First-principles data

Compound; Case; Method; Zinc-67 nuclear quadrupole coupling constant (NQCC) [MHz]; net unpaired spin inside the atomic Voronoi polyhedron [electrons]
zinc oxide; P replacing O (PO), charge 0, spin 1/2, about C1 symmetry, nucleus: Zn with 3 O at 1.94 to 1.97 Å and 1 P at 2.27 Å, 2.27 Å from the atom with the most spin; r2SCAN on HSE06 geometries; 11.0; 0.052